compound & symmetry & case & theory & remark & result \\
\hline
scandium orthovanadate & Cmcm & - & r²SCAN with HSE06 band edges & only lower bounds & p type limit above valence band 1.69 eV; n type limit below conduction band 0.23 eV \\
Sr$_{6}$CaHf(BO$_{3}$)$_{6}$ & R-3 & Li substituting for Sr & r²SCAN with HSE06 band edges & further charges may be stable & zero phonon line (electron capture at charge 0) 4.81 eV; relaxation energy (electron capture at charge 0) 1.42 eV; mean phonon energy (electron capture at charge 0) 83 meV; lower bound on the Huang Rhys factor (electron capture at charge 0) 17.1; classical barrier to nonradiative capture (electron capture at charge 0) 2.03 eV; emission peak if radiative (electron capture at charge 0) 3.39 eV \\